## F diffusion in the Mo bulk
r2SCAN meta-GGA results
remark: this method missed its lab check
energy of the substitutional F above the most stable state of F there: 0.00 eV
energy of the interstitial F above the most stable state of F there: 0.35 eV

## the reaction Rh(MeCp)(chd)* → Rh(cyclo[C(CH2)CHCHCHCH])(chd)* + H* on Rh(111) precovered with 1.3 (MeCp) per nm², 1.57 nm² cell, chd: 1,3-cyclohexadiene
optB88-vdW//rev-vdW-DF2 results
remark: the same calculation in rev-vdW-DF2 missed its lab check on clean surfaces' barriers; any barrier to entering the layer is left out
energy of the transition state relative to the gas-phase reactant: -0.58 eV

## gallium zinc oxide (amorphous, 5 Ga per 1 Zn), O atom (of a hydroxyl; neighbours Ga at 1.87 Å (which has 4 O), Ga at 1.91 Å (4 O); H at 1.009 Å; 1.01 Å from the defect) at interstitial H (charge +1; as a hydroxyl; nearest metals Ga at 2.4 Å, Ga at 2.5 Å, Ga at 2.5 Å, Zn at 3.0 Å and Ga at 3.1 Å), broadening of 1 eV, energy axis shifted so the ZnO peak matches experiment
r²SCAN with a full core hole results
remark: such values missed their lab check; a learned potential made the glass
onset of the O K-edge absorption (where the cross-section reaches 0.25 Mb): 534.50 eV
centroid of the O K-edge absorption (over 528 to 548 eV): 539.71 eV
peak energy of the O K-edge absorption (1st of 2 peaks): 538.4 eV
peak energy of the O K-edge absorption (2nd of 2 peaks): 540.2 eV

## α-quartz SiO2(10-10) with 7.6 vicinal silanols per nm², etch step (*O)3Si(OH) + H2O(g) → (*O)2Si(OH)2 + *OH (H2O breaking the Si-O back bond), 1.31 nm² cell
HSE06-D3(BJ)//r²SCAN+rVV10 with a ωB97M-V cluster correction results
remark: r2SCAN+rVV10 missed its lab check on barriers
activation barrier (from the adsorbed state): 2.15 eV
transition-state energy (relative to the separated reactants): 1.54 eV
reverse barrier: 1.39 eV

## pristine Ta(110), Al atom (in C2H5Al; bonded to 2 C, and to 3 Ta of the surface) of reacted AlMe2Cl (split into C2H5Al (on Ta), H (on Ta) and Cl (on Ta)), surface concentration Γ = 0.81 nm⁻²
r²SCAN ΔSCF on r²SCAN+rVV10 geometries results
remark: not checked against measurements; other products may be lower
core-level Al 2p3/2 binding-energy shift (relative to Al bonded to 2 C and Cl in gaseous AlMe2Cl, after adding the adsorbate-free surface's work function): -3.13 eV
initial-state part of the Al 2p3/2 shift (relative to Al bonded to 2 C and Cl in gaseous AlMe2Cl, after adding the adsorbate-free surface's work function): 0.31 eV
final-state (screening) part of the Al 2p3/2 shift (relative to Al bonded to 2 C and Cl in gaseous AlMe2Cl, after adding the adsorbate-free surface's work function): -3.44 eV

## product complex of the gas-phase ligand exchange WO2Cl2 + Al(N(CH3)2)3 → WO2(N(CH3)2)Cl + Al(N(CH3)2)2Cl, S = 0
PBE0-D3(BJ)//ωB97X-D3(BJ) results
remark: not checked against measurements
enthalpy at 298 K relative to the separated reactants: -252.3 kJ/mol

## alpha-aluminium oxide (space group R$\bar{3}$c, #167), C$_{O}$–Zn$_{Al}$ complex, charge -1, spin 1, about C1 symmetry, nucleus: O with 3 Al at 1.82 to 1.93 Å and 1 Zn at 1.96 Å, 2.88 Å from the atom with the most spin
r²SCAN on HSE06 geometries results
quadrupole coupling eQVzz/h of ¹⁷O: 2.15 MHz
net spin on the atom (in its Voronoi cell): 0.040 electrons

## O_i near the m-ZrO$_2$(001)/a-SiO$_2$ interface, 2.4 Å into the monoclinic ZrO2 from interface 1, bonded to 1 O at charge +2, bonded to 1 Si + 1 Zr at charge -2
TASK results
remark: one site in one model; the defect moves or rebonds away from this site; the same calculation in HSE06 missed its lab check
effective correlation energy U (charge 0): 1.63 eV
effective correlation energy U (charge -1): -0.67 eV

## Au (gold) (space group Fm$\bar{3}$m, #225), bound vacancy–fluorine pair, vacancies in thermal equilibrium, F$_2$ partial pressure of 1 bar, neglecting compound formation
PBEsol on rescaled r²SCAN geometries results
remark: not checked against measurements; it has a very soft mode at the vacancy, so its vibrations are rough; beyond the dilute limit, so only a formal value
log10 of the solubility in F atoms per host atom (100 °C): 6.3
log10 of the solubility in F atoms per host atom (400 °C): 2.5
log10 of the solubility in F atoms per host atom (800 °C): 0.8

## indium zinc oxide (amorphous, 1 In per 5 Zn), O atom (bonded to 1 In and 3 Zn; 3.59 Å from the defect) at an O vacancy holding two H (charge +2; as one H on metal and a hydroxyl; the missing O was bonded to 4 Zn; nearest metals Zn at 1.9 Å, Zn at 2.0 Å, Zn at 2.2 Å, Zn at 2.4 Å and Zn at 2.7 Å)
HSE06 on r²SCAN geometries results
remark: such values missed their lab check; a learned potential made the glass
quadrupole coupling C_Q of ¹⁷O: 5.22 MHz

## diamond cubic Si (space group Fd-3m), In on Si's site next to interstitial Cr, charge +1, spin 2, about Cs symmetry, nucleus: Cr with 9 Si at 2.52 to 2.85 Å and 1 In at 2.61 Å, part of the defect and with the most spin
r²SCAN on HSE06 geometries results
net spin on the atom (in its Voronoi cell): 3.598 electrons

## indium gallium oxide (amorphous, 1 In per 2 Ga), Ga atom (bonded to 4 O at 1.83 to 1.90 Å), undefected host, quenched structure no. 5
HSE06 on r²SCAN geometries results
remark: such values missed their lab check; a learned potential made the glass
quadrupole coupling C_Q of ⁷¹Ga: 10.3 MHz

## ordered Hf$_{0.5}$Zr$_{0.5}$O$_2$ (space group Pc, #7), C$_{O}$–N$_{O}$ complex, polar orthorhombic phase, Hf and Zr in alternate (001) planes, charge 0, spin 1/2, on the O site with 2 Hf and 2 Zr at a mean 2.19 Å and the O site with 2 Hf and 2 Zr at a mean 2.19 Å, about C1 symmetry, nucleus: Hf with 6 O at 2.02 to 2.22 Å and 1 N at 2.41 Å, 3.63 Å from the atom with the most spin
r²SCAN on HSE06 geometries results
net spin on the atom (in its Voronoi cell): 0.025 electrons

## bilayer of WSiGeN4 (N-Si-N-W-N-Ge-N from the bottom) on WSiGeN4 (N-Ge-N-W-N-Si-N from the bottom) in AbBcBbA BcCaCcB stacking, atomic planes listed from the bottom, A/B/C for anions and a/b/c for cations
rev-vdW-DF2 with spin-orbit coupling results
remark: not checked against measurements
valence band maximum relative to the vacuum above (at 0.03 of the way from Γ to K): -5.559 eV
share of the valence band maximum on layer 1 from the bottom: 95 %
share of the valence band maximum on layer 2 from the bottom: 5 %
conduction band minimum relative to the vacuum above (at K): -4.088 eV
share of the conduction band minimum on layer 1 from the bottom: 0.00 %
share of the conduction band minimum on layer 2 from the bottom: 100 %

## cubic yttrium(III) oxide (space group Ia$\bar{3}$, #206), Ge$_{Y}$–Hf$_{Y}$ complex, charge 0, on the Y site with 6 O at 2.28 Å and the Y site with 6 O at 2.25 to 2.33 Å, atom: Hf with 6 O at 2.00 to 2.28 Å, part of the defect
r2SCAN meta-GGA results
Bader charge of Hf (ground state): 2.60 e

## gallium zinc oxide (amorphous, 2 Ga per 1 Zn), O atom (bonded to 3 Ga at 1.85 to 1.98 Å), undefected host, quenched structure no. 7
r2SCAN meta-GGA results
remark: such values missed their lab check; a learned potential made the glass
quadrupole coupling C_Q of ¹⁷O: 5.70 MHz
field-gradient asymmetry η: 0.42

## H-Ge(110) surface with each top Ge atom singly terminated, etch step (*Ge)(*GeH)GeF2 + H2O(g) → (*Ge)GeF2(OH) + *GeH2 (H2O breaking the Ge-Ge chain bond; once the site has reacted with 1 HF), 1.36 nm² surface cell
r²SCAN+rVV10 results
change in the cell's outward dipole (at the transition state, from the surface before the step): 0.20 e Å
Hirshfeld charge of the reacting O atom (at the transition state): -0.18 e
Hirshfeld charge of the reacting H atom (at the transition state): 0.05 e
change in the cell's outward dipole (with the products adsorbed, from the surface before the step): 0.09 e Å

## monoclinic HfO2 (space group P21/c), C on O's site next to Y on Hf's site, in its lowest form at each charge
r2SCAN meta-GGA results
remark: not checked against measurements
relaxation volume (charge +3, Fermi level at the valence band top): 6.7 Å³
relaxation volume (charge +3, Fermi level at the conduction band bottom): 9.3 Å³
slope of the formation energy with tensile biaxial strain in the (001) plane (charge +3, Fermi level at the valence band top): -225 meV/%
slope of the formation energy with tensile strain under uniaxial stress along [100] (charge +3, Fermi level at the valence band top): 0 meV/%

## gaseous SbH(NHtBu), name: (tert-butylamido)hydridoantimony
ωB97M-V//ωB97X-D3(BJ) results
remark: not checked against measurements
adiabatic electron affinity: 1.12 eV

## bare GeO$_2$(110) in the rutile structure, ordered monolayer of the alcohol C18H38O (R-OH → RO* + H*, R = octadecyl, H* on a surface anion), molecules packed at 3.74 per nm², 2 to a cell
rev-vdW-DF2 results
remark: this kind of calculation missed its lab check; sensitive to the slab's thickness; such changes were mostly too negative; protons moved, so the layer isn't quite the equation's product
change in work function on coating (the step in the vacuum level, with no band bending): -2.28 eV

## SiH$_2$Cl$_2$* → SiH$_2$Cl* + Cl* on Br-precovered, Si-terminated tetragonal WSi$_2$(112) (6.4 Br/nm²), surface cell area 1.24 nm²
rev-vdW-DF2 results
remark: this method missed its lab check on clean surfaces' barriers; the surface itself rearranges; the layer rearranges into a higher form than its reference, and a lower one may exist; the layer has a lower arrangement that the search missed
reverse activation barrier from the separately adsorbed products: 1.81 eV

## amorphous indium gallium zinc oxide with an atomic ratio of In:Ga:Zn = 2:1:1, O atom (bonded to 1 In and 2 Zn; 2.63 Å from the defect) at an O vacancy (charge 0; the missing O was bonded to 3 In and 1 Zn; nearest metals Zn at 1.5 Å, In at 2.1 Å, In at 2.1 Å, In at 2.6 Å and In at 3.5 Å)
HSE06 on r²SCAN geometries results
remark: such values missed their lab check; a learned potential made the glass; it may ionize in a larger cell
quadrupole coupling C_Q of ¹⁷O: 3.56 MHz

## the gas-phase insertion SiBr4 + SiF2 → SiBr3SiBrF2
transition-state theory with Eckart tunneling on ωB97M-V//ωB97X-D3(BJ) results
remark: this method missed its lab check on rates; may be far slower at low pressure
log10 of the reaction probability per collision (100 °C, high-pressure limit): -14.6
log10 of the reaction probability per collision (200 °C, high-pressure limit): -12.6
log10 of the reaction probability per collision (300 °C, high-pressure limit): -11.3
log10 of the reaction probability per collision (400 °C, high-pressure limit): -10.3

## pristine bixbyite-type In$_2$O$_3$(111), Cl atom (in Cl3Ti; bonded to Ti; one of 2 alike) of reacted TiCl4 (split into Cl3Ti (on In and O) and Cl (on In)), surface concentration Γ = 0.56 nm⁻²
r²SCAN ΔSCF on r²SCAN+rVV10 geometries results
remark: not checked against measurements; other products may be lower
core-level Cl 2p3/2 binding-energy shift (relative to Cl bonded to Ti in gaseous TiCl4): -2.52 eV
initial-state part of the Cl 2p3/2 shift (relative to Cl bonded to Ti in gaseous TiCl4): -1.25 eV
final-state (screening) part of the Cl 2p3/2 shift (relative to Cl bonded to Ti in gaseous TiCl4): -1.27 eV